Computed values

* orthorhombic LaZn$_4$Ga$_2$ in Cmmm: DFT-r2SCAN field gradient Vzz (La) 4.68 ×10²¹ V/m², field gradient's asymmetry (La) 0.04, quadrupole coupling size (La) 23.3 MHz, highest NQR line (La) 5.00 MHz, field gradient Vzz (Ga) 4.02 ×10²¹ V/m², field gradient's asymmetry (Ga) 0.20
* Rb2TbHoO4 in P2/m: r2SCAN shifted to the HSE06 gap refractive index at long wavelengths 1.83, electronic permittivity 3.36, refractive index at 589 nm 1.86, birefringence at long wavelengths 0.064, birefringence at 589 nm 0.068, Abbe number 41
* orthorhombic Ni$_5$Ag$_3$ in Cmmm: DFT-r2SCAN mean Bader charge (Ni) 0.07 e, mean Bader charge (Ag) -0.11 e
* rhombohedral La$_2$YAg$_2$Al$_7$ in R-3m: DFT-r2SCAN (remark: metallic, and in good metals electrons carry most of the heat) bulk over shear modulus 1.60, longitudinal sound speed 5.37 km/s, transverse sound speed 3.13 km/s, mean sound speed 3.48 km/s, Debye temperature 378 K, minimum lattice thermal conductivity 0.86 W/(m K)